r²SCAN run on t-HfO₂:Yb (P42/nmc) with 6.25% Yb on the cation sublattice and 1.56% charge-compensating V_O on the O sublattice, fully relaxed Hf₃₀Yb₂O₆₃ supercell, one special quasi-random structure (remark: the same calculation in r2SCAN+rVV10 missed its lab check; the tetragonal cell has distorted in this method) finished: total energy relative to the ferroelectric orthorhombic phase (Pca21) = 45.3 meV per formula unit
PBEsol run on monoclinic (P21/c) ZrO2 with Ge on 6.25% of the cation sites, with the dopants filling adjacent cation planes in turn, normal to the polar phase's c axis, stress-free, Zr30Ge2O64 cell (remark: not checked against measurements) finished: total energy relative to the ferroelectric orthorhombic phase (Pca21) = -47.0 meV per formula unit
PBEsol run on antipolar o-Hf₀.₂₅Zr₀.₇₅O₂ (Pbca), fully relaxed Zr₂₄Hf₈O₆₄ supercell, one special quasi-random structure (remark: not checked against measurements) finished: total energy relative to the ferroelectric orthorhombic phase (Pca21) = -12.6 meV per formula unit
LDA run on monoclinic HfO₂ (P21/c) with 3.12% of its metal sites occupied by Sn and 1.56% of its O sites empty, the vacancies being uncompensated, fully relaxed Hf₃₁SnO₆₃ supercell, one special quasi-random structure (remark: not checked against measurements) finished: total energy relative to the ferroelectric orthorhombic phase (Pca21) = -37.3 meV per formula unit
r²SCAN run on t-phase HfO₂ (P42/nmc) with 50 cation % Zr filled layer by layer into adjacent cation planes stacked along [100] of the polar phase, no external stress, supercell composition Hf₁₆Zr₁₆O₆₄ (remark: the same calculation in r2SCAN+rVV10 missed its lab check) finished: total energy relative to the ferroelectric orthorhombic phase (Pca21) = 56.7 meV per formula unit
r2SCAN+rVV10 run on tetragonal (P42/nmc) Hf0.5Zr0.5O2 with Fe on 12.5% of the cation sites and compensating vacancies on 3.12% of the O sites, stress-free, one quasi-random Hf14Zr14Fe4O62 cell (remark: this method missed its lab check; the tetragonal cell is distorted, and is tetragonal only on average) finished: total energy relative to the ferroelectric orthorhombic phase (Pca21) = -21.1 meV per formula unit
r²SCAN run on antipolar orthorhombic (Pbca) ZrO2 with Sr on 6.25% of the cation sites and compensating vacancies on 3.12% of the O sites, with the dopants filling adjacent cation planes in turn, normal to the polar phase's b axis, no external stress, supercell composition Zr₃₀Sr₂O₆₂ (remark: not checked against measurements) finished: total energy relative to the ferroelectric orthorhombic phase (Pca21) = -12.8 meV per formula unit
PBEsol run on Ge-substituted Pbca Hf₀.₅Zr₀.₅O₂ (antipolar orthorhombic), Ge/(all cations) = 18.8%, fully relaxed Hf₁₃Zr₁₃Ge₆O₆₄ supercell, one special quasi-random structure (remark: not checked against measurements; the polar phase is strongly distorted) finished: total energy relative to the ferroelectric orthorhombic phase (Pca21) = 61.4 meV per formula unit
r²SCAN run on vacancy-compensated Dy-doped HfO₂ (monoclinic, P21/c) with 12.5% Dy on cation sites and 3.12% vacancies on O sites, fully relaxed Hf₂₈Dy₄O₆₂ supercell, one special quasi-random structure (remark: not checked against measurements) finished: total energy relative to the ferroelectric orthorhombic phase (Pca21) = -34.1 meV per formula unit
r2SCAN+rVV10 run on vacancy-compensated Mg-doped ZrO₂ in the antipolar Pbca structure, 9.38% Mg on cation sites, 4.69% V_O on O sites, fully relaxed Zr₂₉Mg₃O₆₁ supercell, one special quasi-random structure (remark: not checked against measurements; a more distorted form of the stress-free polar phase is lower) finished: total energy relative to the ferroelectric orthorhombic phase (Pca21) = -15.5 meV per formula unit
r2SCAN+rVV10 run on antipolar ZrO₂ (orthorhombic, Pbca, No. 61) with cation-site occupancies of 6.25% Al and 3.12% Ce and a compensating O-site vacancy fraction of 1.56%, fully relaxed Zr₂₉Al₂CeO₆₃ supercell, one special quasi-random structure (remark: not checked against measurements) finished: total energy relative to the ferroelectric orthorhombic phase (Pca21) = -2.7 meV per formula unit
HSE06 on r2SCAN+rVV10 geometries run on antipolar Hf₀.₅Zr₀.₅O₂ (orthorhombic, Pbca, No. 61) with cation-site occupancies of 12.5% Al and 6.25% Ce and a compensating O-site vacancy fraction of 3.12%, fully relaxed Hf₁₃Zr₁₃Al₄Ce₂O₆₂ supercell, one special quasi-random structure (remark: not checked against measurements) finished: total energy relative to the ferroelectric orthorhombic phase (Pca21) = 7.6 meV per formula unit
LDA run on undoped tetragonal Hf₀.₇₅Zr₀.₂₅O₂ (P42/nmc) with charge-uncompensated vacancies on 1.56% of O sites, fully relaxed Hf₂₄Zr₈O₆₃ supercell, one special quasi-random structure (remark: the same calculation in r2SCAN+rVV10 missed its lab check) finished: total energy relative to the ferroelectric orthorhombic phase (Pca21) = 51.3 meV per formula unit
PBEsol run on Hf₀.₅Zr₀.₅O₂ in the orthorhombic Pbcn structure with 6.25% C substitution on the cation sublattice, fully relaxed Hf₁₅Zr₁₅C₂O₆₄ supercell, one special quasi-random structure (remark: not checked against measurements) finished: total energy relative to the ferroelectric orthorhombic phase (Pca21) = 136.7 meV per formula unit
r2SCAN+rVV10 run on monoclinic (P21/c) Hf₀.₅Zr₀.₅O₂ with Gd on 6.25% and Ge on 3.12% of cation sites and compensating vacancies on 1.56% of O sites, fully relaxed Zr₁₅Hf₁₄Gd₂GeO₆₃ supercell, one special quasi-random structure (remark: not checked against measurements) finished: total energy relative to the ferroelectric orthorhombic phase (Pca21) = -24.4 meV per formula unit
r2SCAN+rVV10 run on non-polar orthorhombic Hf₀.₅Zr₀.₅O₂ (space group Pbcn), fully relaxed Hf₁₆Zr₁₆O₆₄ supercell, one special quasi-random structure (remark: not checked against measurements) finished: total energy relative to the ferroelectric orthorhombic phase (Pca21) = 88.3 meV per formula unit
r2SCAN+rVV10 run on antipolar orthorhombic Hf₀.₅Zr₀.₅O₂ (space group Pbca) in which gadolinium substitutes for 3.12% of the cations and fluorine for 1.56% of the anions, fully relaxed Zr₁₆Hf₁₅GdO₆₃F supercell, one special quasi-random structure (remark: not checked against measurements) finished: total energy relative to the ferroelectric orthorhombic phase (Pca21) = -15.0 meV per formula unit
HSE06 on r2SCAN+rVV10 geometries run on antipolar Pbca phase of Hf₀.₂₅Zr₀.₇₅O₂ with uncompensated oxygen vacancies at 4.69% of the oxygen sites, fully relaxed Zr₂₄Hf₈O₆₁ supercell, one special quasi-random structure (remark: not checked against measurements) finished: total energy relative to the ferroelectric orthorhombic phase (Pca21) = -12.9 meV per formula unit
PBEsol run on monoclinic (P21/c) Hf0.5Zr0.5O2 with Ca on 3.12% of the cation sites and compensating vacancies on 1.56% of the O sites, stress-free, one quasi-random Zr16Hf15CaO63 cell (remark: not checked against measurements) finished: total energy relative to the ferroelectric orthorhombic phase (Pca21) = -49.1 meV per formula unit
r2SCAN+rVV10 run on tetragonal (P42/nmc) HfO2 with Gd on 12.5% of the cation sites and compensating vacancies on 3.12% of the O sites, stress-free, one quasi-random Hf28Gd4O62 cell (remark: this method missed its lab check; the tetragonal cell is distorted, and is tetragonal only on average) finished: total energy relative to the ferroelectric orthorhombic phase (Pca21) = -14.7 meV per formula unit
HSE06 on r2SCAN+rVV10 geometries run on tetragonal P42/nmc ZrO₂ with Ga substituting 6.25% of the cation sites and F substituting 3.12% of the anion sites, fully relaxed Zr₃₀Ga₂O₆₂F₂ supercell, one special quasi-random structure (remark: the same calculation in r2SCAN+rVV10 missed its lab check) finished: total energy relative to the ferroelectric orthorhombic phase (Pca21) = 11.4 meV per formula unit
LDA run on tetragonal HfO₂:Ga,Ta (P42/nmc, 12.5% Ga and 12.5% Ta relative to all cations), fully relaxed Hf₂₄Ga₄Ta₄O₆₄ supercell, one special quasi-random structure (remark: the same calculation in r2SCAN+rVV10 missed its lab check; the tetragonal cell is distorted, and is tetragonal only on average) finished: total energy relative to the ferroelectric orthorhombic phase (Pca21) = 4.2 meV per formula unit
LDA run on antipolar HfO₂ (orthorhombic, Pbca, No. 61) with cation-site occupancies of 3.12% Gd and 3.12% Sc and a compensating O-site vacancy fraction of 1.56%, fully relaxed Hf₃₀GdScO₆₃ supercell, one special quasi-random structure (remark: not checked against measurements) finished: total energy relative to the ferroelectric orthorhombic phase (Pca21) = -12.0 meV per formula unit
r²SCAN run on layer-doped antipolar Pbca ZrO₂ (12.5% Ce on a cation basis, filling in turn neighboring cation planes whose normal is the polar phase's b axis), no external stress, supercell composition Zr₂₈Ce₄O₆₄ (remark: not checked against measurements) finished: total energy relative to the ferroelectric orthorhombic phase (Pca21) = -2.4 meV per formula unit
r2SCAN+rVV10 run on tetragonal (P42/nmc) ZrO₂ co-doped with Y on 12.5% and Ce on 6.25% of the cation sites, with compensating vacancies on 3.12% of the O sites, fully relaxed Zr₂₆Y₄Ce₂O₆₂ supercell, one special quasi-random structure (remark: this method missed its lab check; the polar phase is strongly distorted) finished: total energy relative to the ferroelectric orthorhombic phase (Pca21) = -35.6 meV per formula unit
r²SCAN run on antipolar orthorhombic (Pbca) ZrO2 with Si on 12.5% of the cation sites, with the dopants filling adjacent cation planes in turn, normal to the polar phase's a axis, no external stress, supercell composition Zr₂₈Si₄O₆₄ (remark: not checked against measurements) finished: total energy relative to the ferroelectric orthorhombic phase (Pca21) = 49.3 meV per formula unit
PBEsol run on t-ZrO₂:Gd (P42/nmc) with 6.25% Gd on the cation sublattice and 1.56% charge-compensating V_O on the O sublattice, fully relaxed Zr₃₀Gd₂O₆₃ supercell, one special quasi-random structure (remark: the same calculation in r2SCAN+rVV10 missed its lab check) finished: total energy relative to the ferroelectric orthorhombic phase (Pca21) = -2.2 meV per formula unit
PBEsol run on t-ZrO₂:Yb (P42/nmc) with 6.25% Yb on the cation sublattice and 1.56% charge-compensating V_O on the O sublattice, fully relaxed Zr₃₀Yb₂O₆₃ supercell, one special quasi-random structure (remark: the same calculation in r2SCAN+rVV10 missed its lab check) finished: total energy relative to the ferroelectric orthorhombic phase (Pca21) = -0.1 meV per formula unit
HSE06 on r2SCAN+rVV10 geometries run on tetragonal (P42/nmc) Hf0.5Zr0.5O2 with Sr on 6.25% of the cation sites and compensating vacancies on 3.12% of the O sites, stress-free, one quasi-random Hf15Zr15Sr2O62 cell (remark: the same calculation in r2SCAN+rVV10 missed its lab check; the tetragonal cell is distorted, and is tetragonal only on average) finished: total energy relative to the ferroelectric orthorhombic phase (Pca21) = -22.3 meV per formula unit
r²SCAN run on tetragonal (P42/nmc) Hf₀.₅Zr₀.₅O₂ doped with Sc on 6.25% of the cation sites, with compensating vacancies on 1.56% and uncompensated vacancies on 3.12% of the O sites, fully relaxed Hf₁₅Zr₁₅Sc₂O₆₁ supercell, one special quasi-random structure (remark: the same calculation in r2SCAN+rVV10 missed its lab check) finished: total energy relative to the ferroelectric orthorhombic phase (Pca21) = 21.3 meV per formula unit
HSE06 on r2SCAN+rVV10 geometries run on monoclinic (P21/c) HfO2 with Si on 3.12% of the cation sites and uncompensated vacancies on 1.56% of the O sites, stress-free, one quasi-random Hf31SiO63 cell (remark: not checked against measurements) finished: total energy relative to the ferroelectric orthorhombic phase (Pca21) = -69.1 meV per formula unit
LDA run on vacancy-compensated B-doped ZrO₂ in the antipolar Pbca structure, 12.5% B on cation sites, 3.12% V_O on O sites, fully relaxed Zr₂₈B₄O₆₂ supercell, one special quasi-random structure (remark: not checked against measurements; the polar phase is strongly distorted) finished: total energy relative to the ferroelectric orthorhombic phase (Pca21) = 4.0 meV per formula unit